Calculated properties

Compound & Symmetry & System & Functional & Remark & Result \\
\hline
Sc$_2$RuIn & P4/mmm, #123 & (100) top surface, current in that plane and perpendicular to [010], single crystal with fully diffuse surfaces & r2SCAN + a Boltzmann size-effect model & not checked against measurements; its bulk resistivity comes from a calculation that missed its lab check & square-wire resistivity at 295 K and 5 nm linewidth 20.1 micro-ohm cm; square-wire resistivity at 295 K and 10 nm linewidth 14.3 micro-ohm cm; square-wire resistivity at 295 K and 20 nm linewidth 11.5 micro-ohm cm \\
ZrAu3 & Pmmn & averaged over orientations, single crystal with fully diffuse surfaces, with the a axis shorter than b & r2SCAN+SOC + a Boltzmann size-effect model & not checked against measurements; its bulk resistivity comes from a calculation that missed its lab check & square-wire resistivity at 295 K and 5 nm linewidth 71.9 micro-ohm cm; square-wire resistivity at 295 K and 10 nm linewidth 54.4 micro-ohm cm; square-wire resistivity at 295 K and 20 nm linewidth 46.0 micro-ohm cm; square-wire resistivity at 295 K and 50 nm linewidth 41.2 micro-ohm cm \\
Ni5Ga3 & Cmmm & (110) top surface, current along [001], single crystal with fully diffuse surfaces, with the a axis shorter than b & r2SCAN + a Boltzmann size-effect model & not checked against measurements; its bulk resistivity comes from a calculation that missed its lab check & square-wire resistivity at 295 K and 5 nm linewidth 34.5 micro-ohm cm; square-wire resistivity at 295 K and 10 nm linewidth 24.0 micro-ohm cm; square-wire resistivity at 295 K and 20 nm linewidth 18.4 micro-ohm cm \\
γ-MoNi$_3$ & - & (100) top surface, current in that plane and perpendicular to [001], single crystal with fully diffuse surfaces, with the a axis shorter than b & r2SCAN + a Boltzmann size-effect model & not checked against measurements; its bulk resistivity comes from a calculation that missed its lab check & square-wire resistivity at 295 K and 5 nm linewidth 15.9 micro-ohm cm; square-wire resistivity at 295 K and 10 nm linewidth 12.9 micro-ohm cm; square-wire resistivity at 295 K and 20 nm linewidth 11.4 micro-ohm cm \\
rock-salt tin monoarsenide & Fm$\bar{3}$m, #225 & (001) top surface, current in that plane and perpendicular to [110], single crystal with fully diffuse surfaces & r2SCAN + a Boltzmann size-effect model & not checked against measurements; its bulk resistivity comes from a calculation that missed its lab check; the phonons aren't converged & square-wire resistivity at 295 K and 5 nm linewidth 30.4 micro-ohm cm; square-wire resistivity at 295 K and 10 nm linewidth 19.6 micro-ohm cm; square-wire resistivity at 295 K and 20 nm linewidth 14.2 micro-ohm cm \\
NbPd2 & Immm & averaged over orientations, single crystal with fully diffuse surfaces & r2SCAN + a Boltzmann size-effect model & not checked against measurements; its bulk resistivity comes from a calculation that missed its lab check & square-wire resistivity at 295 K and 5 nm linewidth 34.6 micro-ohm cm; square-wire resistivity at 295 K and 10 nm linewidth 24.0 micro-ohm cm; square-wire resistivity at 295 K and 20 nm linewidth 18.6 micro-ohm cm; square-wire resistivity at 295 K and 50 nm linewidth 15.5 micro-ohm cm \\
γ-TiCu & P4/nmm & (100) top surface, current along [010], single crystal with fully diffuse surfaces & r2SCAN + a Boltzmann size-effect model & not checked against measurements; its bulk resistivity comes from a calculation that missed its lab check & square-wire resistivity at 295 K and 5 nm linewidth 34.0 micro-ohm cm; square-wire resistivity at 295 K and 10 nm linewidth 24.8 micro-ohm cm; square-wire resistivity at 295 K and 20 nm linewidth 20.2 micro-ohm cm \\
L10 titanium monoaluminide & - & (110) top surface, current along [1-10], single crystal with fully diffuse surfaces & r2SCAN + a Boltzmann size-effect model & not checked against measurements; its bulk resistivity comes from a calculation that missed its lab check & square-wire resistivity at 295 K and 5 nm linewidth 28.7 micro-ohm cm; square-wire resistivity at 295 K and 10 nm linewidth 21.2 micro-ohm cm; square-wire resistivity at 295 K and 20 nm linewidth 17.5 micro-ohm cm \\
D022 NbPd$_3$ & I4/mmm, #139 & (001) top surface, current in that plane and perpendicular to [100], single crystal with fully diffuse surfaces & r2SCAN + a Boltzmann size-effect model & not checked against measurements; its bulk resistivity comes from a calculation that missed its lab check & square-wire resistivity at 295 K and 5 nm linewidth 29.8 micro-ohm cm; square-wire resistivity at 295 K and 10 nm linewidth 21.0 micro-ohm cm; square-wire resistivity at 295 K and 20 nm linewidth 16.2 micro-ohm cm \\
V3PN & Cmcm & averaged over orientations, single crystal with fully diffuse surfaces & RPBE + a Boltzmann size-effect model & not checked against measurements; its bulk resistivity comes from a calculation that missed its lab check; the phonons aren't converged; the mean free path is too short for Boltzmann transport to be reliable & square-wire resistivity at 295 K and 5 nm linewidth 122 micro-ohm cm; square-wire resistivity at 295 K and 10 nm linewidth 110 micro-ohm cm; square-wire resistivity at 295 K and 20 nm linewidth 105 micro-ohm cm; square-wire resistivity at 295 K and 50 nm linewidth 102 micro-ohm cm \\
YNi$_2$Si$_2$ & I4/mmm, #139 & (111) top surface, current along [1-10], single crystal with fully diffuse surfaces & r2SCAN + a Boltzmann size-effect model & not checked against measurements; its bulk resistivity comes from a calculation that missed its lab check & square-wire resistivity at 295 K and 5 nm linewidth 42.2 micro-ohm cm; square-wire resistivity at 295 K and 10 nm linewidth 32.0 micro-ohm cm; square-wire resistivity at 295 K and 20 nm linewidth 26.5 micro-ohm cm \\
rock-salt TiC & Fm-3m & averaged over orientations, single crystal with fully diffuse surfaces & RPBE + a Boltzmann size-effect model & not checked against measurements; its bulk resistivity comes from a calculation that missed its lab check & square-wire resistivity at 295 K and 5 nm linewidth 61.1 micro-ohm cm; square-wire resistivity at 295 K and 10 nm linewidth 37.5 micro-ohm cm; square-wire resistivity at 295 K and 20 nm linewidth 25.4 micro-ohm cm; square-wire resistivity at 295 K and 50 nm linewidth 18.1 micro-ohm cm \\